Relaxed structures from a DFT study of Cu on In's site at the perfect screw dislocation in InP (F-43m)

They can include metastable forms and reference structures, such as a clean host or a free molecule. Learned potentials proposed many of the starting structures, and made any amorphous part.

The defect in the dipole's cell (CuIn287P288, charge +2), relaxed in r2SCAN:
576
Lattice="22.1075 -20.4519 2.0873 21.4886 20.4519 -2.0897 0 0 16.707" pbc="T T T"
In 31.323 10.64 -1.041
P 14.398 9.72 -0.785
P 28.9 9.834 -0.817
In 14.389 7.162 -0.693
In 26.462 14.109 -0.655
P 26.485 6.439 -0.606
P 21.645 9.809 -0.571
In 16.804 10.589 -0.63
In 24.052 10.685 -0.62
P 16.805 13.148 -0.599
P 19.246 6.377 -0.536
In 21.648 7.255 -0.521
P 24.05 13.24 -0.548
In 19.21 14.023 -0.512
In 19.27 3.826 -0.369
P 19.19 16.577 -0.35
In 21.59 17.463 -0.332
In 17.098 0.406 -0.031
In 42.388 0.421 0.015
In 24.176 0.461 0.036
P 21.501 20.008 -0.033
P 14.77 -0.535 0.055
P 28.928 -0.416 0.075
In 6.027 0.496 0.105
In 21.875 -2.981 0.311
In 14.698 -3.075 0.419
P 5.919 3.034 0.417
In 37.429 3.761 0.424
P 26.757 -3.795 0.461
In 29.18 -2.973 0.605
P 35.01 2.845 0.591
P 12.348 -4.05 0.738
In 8.327 3.844 0.685
In 12.286 -6.566 0.813
P 8.329 6.412 0.794
P 31.627 -7.22 0.903
In 32.558 7.222 0.9
In 31.638 -9.797 1.007
P 10.749 9.772 1.039
P 32.551 9.779 1.008
In 10.745 7.204 1.146
P 9.839 -7.256 1.171
P 30.13 6.436 1.212
In 34.027 -6.38 1.261
In 13.172 10.579 1.263
In 27.687 10.708 1.297
P 33.983 -3.776 1.375
P 13.229 2.888 1.389
In 30.098 3.896 1.354
P 15.614 6.337 1.431
P 27.696 13.265 1.397
P 11.153 -0.617 1.525
In 18.02 7.204 1.537
In 25.264 7.294 1.488
P 18.018 9.762 1.473
P 25.275 9.847 1.454
In 20.424 10.635 1.521
In 15.585 13.999 1.474
P 4.946 -3.786 1.633
In 36.434 -3.037 1.636
In 7.345 -2.878 1.558
In 15.623 3.778 1.595
P 22.864 6.412 1.574
P 20.418 13.191 1.574
In 22.824 14.067 1.56
P 20.485 2.967 1.75
P 27.709 3.031 1.652
In 22.875 3.861 1.739
P 22.793 16.618 1.738
P 36.276 -0.491 1.977
In 13.461 0.38 2.012
P 18.191 -0.469 2.129
P 25.442 -0.398 2.133
In 20.573 0.424 2.089
In 38.716 0.389 2.082
In 2.393 0.456 2.076
P 7.242 -0.358 2.17
In 27.835 0.525 2.214
P 20.815 -17.484 2.39
In 23.218 -16.598 2.406
P 23.11 -3.83 2.418
In 18.277 -3.018 2.401
P 15.881 -3.896 2.533
In 25.506 -2.943 2.501
P 38.661 2.927 2.474
In 4.723 3.875 2.523
P 23.184 -14.043 2.562
In 18.337 -13.255 2.596
In 25.592 -13.177 2.65
In 20.737 -9.822 2.618
P 20.728 -7.263 2.569
In 23.134 -6.388 2.589
P 15.921 -14.134 2.691
P 18.327 -10.697 2.663
P 25.589 -10.615 2.683
In 15.891 -6.45 2.667
In 11.039 -3.021 2.697
In 27.996 -9.745 2.832
P 28.002 -7.18 2.75
P 30.449 -3.742 2.789
P 9.554 3.122 2.845
In 33.71 3.726 2.804
In 13.486 -9.859 2.874
P 13.487 -7.308 2.916
In 30.417 -6.328 2.947
P 33.777 6.302 2.919
In 9.488 0.586 3.092
In 31.331 10.67 3.132
P 31.359 2.797 3.243
P 35.287 -7.312 3.314
In 8.628 -6.333 3.304
P 11.983 6.344 3.284
In 28.896 7.305 3.32
In 11.988 3.771 3.403
P 14.381 9.76 3.396
P 28.907 9.854 3.356
P 8.665 -3.761 3.509
In 32.821 -2.936 3.546
In 14.391 7.195 3.487
In 16.796 10.604 3.545
In 26.461 14.095 3.521
P 19.238 6.359 3.643
P 26.489 6.453 3.564
P 21.643 9.798 3.607
In 24.049 10.675 3.556
P 16.79 13.165 3.576
P 24.05 13.229 3.627
P 37.681 -3.895 3.697
P 16.848 2.918 3.732
In 26.475 3.906 3.727
In 21.64 7.242 3.658
In 19.2 14.033 3.667
In 3.708 -2.952 3.769
In 40.084 -3.019 3.832
P 24.093 3.005 3.841
In 19.25 3.803 3.81
P 19.169 16.59 3.83
In 21.573 17.473 3.851
P 40.006 -0.469 4.105
Cu 31.114 0.736 4.11
P 3.539 -0.418 4.156
P 21.802 -0.446 4.18
In 16.891 0.383 4.156
In 35.241 0.379 4.201
In 42.401 0.422 4.154
In 5.912 0.453 4.245
In 24.168 0.461 4.153
P 21.468 20.019 4.155
P 14.456 -0.489 4.26
P 29.14 -0.291 4.31
P 24.43 -17.451 4.476
In 19.586 -16.644 4.498
P 19.494 -3.876 4.497
In 21.888 -2.993 4.484
P 26.749 -3.782 4.626
In 14.633 -3.034 4.595
P 5.946 3.016 4.596
In 37.454 3.795 4.609
P 19.556 -14.089 4.667
P 26.802 -14.021 4.744
In 21.966 -13.21 4.656
P 21.955 -10.651 4.708
P 17.112 -7.307 4.739
P 24.359 -7.219 4.695
In 19.515 -6.43 4.654
In 29.132 -2.837 4.747
P 32.897 -0.512 4.66
In 14.704 -13.295 4.816
In 17.115 -9.862 4.765
In 24.365 -9.781 4.757
In 26.766 -6.346 4.802
P 35.06 2.898 4.774
In 29.21 -13.175 4.936
P 14.709 -10.741 4.914
P 29.207 -10.616 4.936
P 12.193 -3.78 4.888
In 8.328 3.96 4.907
In 12.231 -6.371 4.982
P 8.316 6.495 4.984
In 32.547 7.214 5.036
P 31.633 -7.252 5.065
In 31.628 -9.817 5.172
P 10.75 9.79 5.217
P 32.547 9.773 5.173
In 30.118 3.852 5.28
In 10.753 7.223 5.32
P 9.833 -7.219 5.352
In 34.077 -6.557 5.404
P 30.126 6.409 5.352
P 34.143 -4.03 5.468
In 13.17 10.594 5.475
In 27.683 10.692 5.476
P 13.212 2.825 5.601
P 15.606 6.315 5.602
P 18.015 9.757 5.641
P 25.27 9.841 5.633
P 27.68 13.246 5.581
In 7.369 -2.925 5.709
In 18.012 7.196 5.712
In 25.265 7.29 5.658
In 20.423 10.634 5.693
P 20.422 13.192 5.744
In 15.582 13.988 5.668
In 22.83 14.071 5.733
P 4.956 -3.804 5.805
In 36.5 -3.079 5.811
P 27.717 3.041 5.802
In 15.609 3.749 5.781
P 22.866 6.408 5.752
P 20.484 2.965 5.924
In 22.873 3.856 5.91
P 22.807 16.626 5.904
In 9.464 0.548 6.044
P 18.2 -0.479 6.226
P 36.569 -0.532 6.152
In 20.58 0.42 6.224
In 27.646 0.496 6.181
P 7.124 -0.42 6.297
P 25.314 -0.426 6.299
In 38.909 0.405 6.256
In 2.377 0.455 6.288
In 13.354 0.342 6.446
P 20.809 -17.487 6.559
In 23.211 -16.605 6.575
P 23.101 -3.837 6.606
In 18.265 -3.024 6.559
P 38.695 2.932 6.645
P 23.183 -14.05 6.736
P 15.871 -3.91 6.665
In 25.5 -2.965 6.668
In 4.718 3.873 6.673
In 18.345 -13.24 6.773
In 25.591 -13.18 6.827
P 18.331 -10.686 6.847
In 20.74 -9.818 6.797
P 20.727 -7.262 6.753
In 15.888 -6.464 6.824
In 23.132 -6.393 6.767
P 15.935 -14.107 6.881
P 25.579 -10.622 6.857
P 27.982 -7.213 6.917
P 30.407 -3.823 6.894
P 33.036 -0.686 6.891
In 33.808 3.795 6.914
In 13.48 -9.865 7.003
In 27.991 -9.775 7.002
P 13.476 -7.31 7.01
P 9.543 2.983 6.975
In 30.397 -6.389 7.102
In 11.043 -3.131 7.13
P 33.771 6.35 7.087
In 31.321 10.638 7.305
In 30.984 0.636 7.398
P 31.333 3.107 7.417
In 8.607 -6.356 7.496
In 32.833 -3.194 7.452
P 11.968 6.337 7.456
In 28.902 7.263 7.474
P 28.903 9.817 7.527
P 35.274 -7.295 7.558
P 11.152 -0.616 7.617
In 11.939 3.77 7.555
P 14.397 9.722 7.566
P 8.615 -3.799 7.724
P 26.487 6.446 7.74
In 14.389 7.163 7.66
In 16.803 10.589 7.723
In 24.052 10.684 7.733
In 26.463 14.108 7.699
P 19.247 6.377 7.819
In 21.649 7.254 7.832
P 21.646 9.809 7.784
P 16.804 13.147 7.752
P 24.051 13.239 7.806
In 19.21 14.022 7.842
P 37.672 -3.906 7.918
In 3.724 -2.937 7.937
P 16.88 2.932 7.914
In 26.476 3.903 7.867
In 40.073 -3.024 8.028
P 24.094 3.004 8.018
In 19.27 3.826 7.986
P 19.189 16.577 8.002
In 21.591 17.463 8.021
In 35.201 0.366 8.123
P 3.625 -0.399 8.332
P 28.927 -0.418 8.349
In 17.099 0.405 8.325
P 21.5 20.008 8.32
P 14.771 -0.536 8.41
P 39.999 -0.479 8.356
P 21.757 -0.436 8.37
In 42.386 0.421 8.368
In 24.135 0.465 8.358
In 6.027 0.496 8.459
P 24.421 -17.448 8.652
In 19.606 -16.627 8.678
P 19.473 -3.866 8.672
In 21.87 -2.985 8.659
P 19.566 -14.078 8.842
In 21.974 -13.207 8.831
In 19.503 -6.422 8.83
P 26.754 -3.8 8.801
In 14.698 -3.076 8.773
P 5.919 3.034 8.771
In 37.437 3.763 8.765
P 26.805 -14.02 8.921
P 21.96 -10.651 8.884
In 17.107 -9.847 8.943
In 24.368 -9.784 8.936
P 17.096 -7.29 8.919
P 24.359 -7.224 8.872
In 29.171 -2.954 8.901
P 35.014 2.844 8.912
In 14.704 -13.249 8.989
In 26.768 -6.364 8.977
In 8.327 3.844 9.039
In 29.207 -13.153 9.146
P 14.688 -10.692 9.09
P 29.212 -10.596 9.125
P 12.348 -4.051 9.092
P 8.328 6.412 9.148
P 31.63 -7.225 9.244
In 12.285 -6.568 9.164
In 32.561 7.225 9.226
In 31.639 -9.801 9.356
P 10.749 9.772 9.392
P 32.55 9.78 9.358
P 9.838 -7.259 9.524
In 10.745 7.203 9.499
In 34.033 -6.396 9.598
In 30.062 3.903 9.554
P 30.131 6.44 9.55
In 13.172 10.577 9.616
In 27.692 10.699 9.641
P 33.999 -3.789 9.691
P 13.229 2.888 9.744
P 27.698 13.258 9.748
P 15.613 6.338 9.785
In 25.267 7.293 9.835
P 18.017 9.762 9.826
P 25.278 9.846 9.808
In 15.586 13.993 9.827
In 7.345 -2.878 9.912
P 11.154 -0.617 9.88
In 15.623 3.779 9.95
P 22.867 6.414 9.929
In 18.021 7.204 9.891
In 20.424 10.634 9.875
P 20.417 13.19 9.928
In 22.824 14.066 9.914
P 4.947 -3.787 9.987
In 36.443 -3.039 9.988
P 27.697 3.055 9.98
P 20.488 2.967 10.106
In 22.878 3.863 10.089
P 22.793 16.617 10.092
P 36.266 -0.486 10.313
In 13.462 0.38 10.367
In 38.718 0.388 10.425
In 2.392 0.455 10.43
In 27.735 0.539 10.384
P 18.193 -0.468 10.487
P 7.242 -0.358 10.524
P 25.387 -0.411 10.463
In 20.575 0.426 10.45
P 20.815 -17.484 10.741
In 23.218 -16.598 10.759
P 23.105 -3.833 10.77
In 18.278 -3.017 10.756
In 25.503 -2.958 10.836
P 38.661 2.927 10.822
P 23.184 -14.044 10.915
In 18.338 -13.254 10.945
P 20.726 -7.264 10.922
In 23.131 -6.392 10.938
P 15.881 -3.896 10.888
In 4.723 3.874 10.877
P 15.921 -14.132 11.038
In 25.592 -13.179 11.003
P 18.327 -10.697 11.015
P 25.587 -10.617 11.036
In 20.737 -9.823 10.97
In 15.891 -6.45 11.02
P 27.997 -7.185 11.102
P 30.438 -3.763 11.121
In 11.039 -3.022 11.051
In 33.849 3.779 11.107
In 13.486 -9.858 11.223
In 27.994 -9.752 11.185
P 9.554 3.122 11.199
P 13.486 -7.307 11.269
In 30.418 -6.361 11.292
P 33.785 6.335 11.263
In 9.488 0.585 11.446
In 31.334 10.67 11.482
P 31.368 3.116 11.623
P 11.982 6.345 11.639
P 35.286 -7.312 11.667
In 8.629 -6.334 11.656
In 28.893 7.304 11.659
P 28.909 9.852 11.707
In 11.987 3.771 11.757
In 14.39 7.196 11.841
P 14.38 9.762 11.752
P 8.665 -3.763 11.863
In 32.825 -3.112 11.878
P 26.492 6.453 11.92
In 16.796 10.604 11.899
In 24.051 10.674 11.91
P 16.789 13.165 11.93
In 26.463 14.092 11.871
P 37.683 -3.897 12.049
P 19.239 6.36 11.997
In 21.641 7.243 12.012
P 21.644 9.798 11.96
P 24.051 13.227 11.98
In 19.2 14.033 12.021
In 3.708 -2.953 12.123
P 16.851 2.919 12.086
In 26.475 3.91 12.074
In 40.088 -3.019 12.185
P 24.1 3.006 12.196
In 19.253 3.804 12.166
P 19.169 16.59 12.185
In 21.574 17.473 12.204
In 31.094 0.771 12.357
P 40.002 -0.468 12.455
P 3.539 -0.419 12.509
P 21.817 -0.442 12.541
In 16.895 0.384 12.514
In 42.401 0.422 12.507
In 24.185 0.466 12.522
P 21.467 20.019 12.508
P 14.459 -0.488 12.616
P 28.915 -0.403 12.566
In 35.332 0.418 12.551
In 5.912 0.453 12.599
P 24.429 -17.452 12.83
In 19.589 -16.644 12.849
In 21.893 -2.99 12.84
P 19.498 -3.872 12.852
In 14.634 -3.033 12.949
P 5.945 3.015 12.95
P 19.555 -14.089 13.019
In 21.965 -13.211 13.009
P 24.352 -7.223 13.048
In 19.518 -6.427 13.007
P 26.73 -3.795 12.981
In 37.479 3.8 12.964
P 26.802 -14.022 13.098
P 21.953 -10.653 13.061
In 17.121 -9.856 13.117
In 24.363 -9.786 13.111
P 17.115 -7.302 13.092
In 29.138 -2.969 13.121
P 33.036 -0.654 13.093
P 35.066 2.909 13.132
In 14.724 -13.278 13.163
In 26.759 -6.365 13.159
P 12.194 -3.779 13.242
In 29.21 -13.176 13.29
P 14.713 -10.729 13.267
P 29.206 -10.617 13.29
In 12.231 -6.37 13.335
In 8.327 3.96 13.261
P 8.316 6.494 13.339
P 31.633 -7.255 13.423
In 32.572 7.229 13.403
In 31.628 -9.823 13.527
P 32.552 9.784 13.528
P 10.749 9.79 13.574
P 9.834 -7.219 13.705
P 30.127 6.483 13.731
In 10.753 7.223 13.675
In 34.084 -6.584 13.769
In 30.058 3.966 13.786
In 13.169 10.592 13.834
In 27.683 10.691 13.828
P 34.147 -4.048 13.855
P 27.681 13.245 13.933
P 13.211 2.826 13.954
P 15.605 6.315 13.954
In 25.266 7.288 14.019
P 18.015 9.758 13.995
P 25.271 9.838 13.987
In 20.423 10.635 14.046
In 15.582 13.986 14.023
In 7.369 -2.927 14.062
In 15.608 3.75 14.134
P 22.867 6.407 14.106
In 18.011 7.197 14.065
P 20.422 13.193 14.097
In 22.831 14.071 14.085
P 4.956 -3.807 14.157
In 36.514 -3.086 14.166
P 27.704 3.044 14.171
P 20.49 2.965 14.279
In 22.88 3.856 14.271
P 22.808 16.626 14.257
In 9.463 0.548 14.397
P 36.576 -0.536 14.521
P 18.21 -0.476 14.582
In 20.594 0.421 14.588
In 38.923 0.406 14.613
In 2.376 0.455 14.641
In 27.689 0.521 14.627
P 7.123 -0.421 14.651
P 25.356 -0.419 14.665
In 13.352 0.343 14.799
P 20.807 -17.487 14.913
In 23.211 -16.605 14.929
In 18.269 -3.021 14.914
P 15.875 -3.907 15.019
P 23.108 -3.832 14.961
In 25.508 -2.965 15.04
P 38.695 2.93 15.007
In 4.718 3.874 15.026
P 23.182 -14.05 15.09
In 18.349 -13.238 15.127
P 20.729 -7.259 15.107
In 23.134 -6.39 15.124
P 15.936 -14.104 15.234
In 25.59 -13.181 15.181
P 18.332 -10.684 15.201
P 25.578 -10.622 15.212
In 20.742 -9.816 15.152
In 15.892 -6.46 15.179
P 27.98 -7.213 15.275
P 30.406 -3.828 15.28
P 33.027 -0.675 15.323
P 9.542 2.982 15.328
In 33.826 3.805 15.302
In 13.486 -9.857 15.359
In 27.99 -9.778 15.359
P 13.478 -7.304 15.364
In 30.398 -6.403 15.466
In 11.043 -3.131 15.483
P 33.776 6.356 15.453
In 8.607 -6.356 15.85
In 32.837 -3.207 15.843
P 31.351 3.125 15.828
P 11.968 6.337 15.809
P 35.271 -7.296 15.929
In 11.938 3.77 15.908
In 28.889 7.287 15.873
P 11.151 -0.616 15.97
P 8.615 -3.8 16.077
In 31.039 0.675 16.111
P 37.672 -3.909 16.276
In 3.724 -2.938 16.289
P 16.88 2.933 16.266
In 26.48 3.896 16.275
In 40.074 -3.023 16.384
P 24.097 2.999 16.377
In 35.246 0.391 16.507
P 40.001 -0.479 16.716
P 3.625 -0.4 16.685
P 21.786 -0.432 16.728
P 24.421 -17.448 17.006
In 19.608 -16.627 17.034
P 19.477 -3.863 17.026
P 19.565 -14.078 17.197
In 21.974 -13.206 17.185
P 21.96 -10.65 17.239
P 24.36 -7.222 17.228
In 19.507 -6.419 17.186
P 26.805 -14.02 17.275
In 14.712 -13.247 17.35
In 17.11 -9.845 17.299
In 24.368 -9.783 17.291
P 17.099 -7.288 17.273
In 26.768 -6.36 17.339
P 14.691 -10.689 17.445
In 29.207 -13.153 17.501
P 29.212 -10.595 17.48
